Computed values

## SiO₂(101) (α-cristobalite, 4.9 single silanols/nm²), band of the Si-O stretch of O bonded to Hf and Si (one mode per cell) at the reacting site before the step O-Hf(C5H5)(NMe2)(OH)* + H2O → O-Hf(C5H5)(OH)2* + HNMe2 (earlier: HfCp(NMe2)3 binds at O-H and loses NMe2 as HNMe2, then H2O replaces the grafted group's NMe2 with OH, releasing HNMe2), supercell cross-section 1.6 nm²
DFT-PBEsol results
remark: such values missed their lab check in r2SCAN+rVV10
harmonic wavenumber: 1011 cm^-1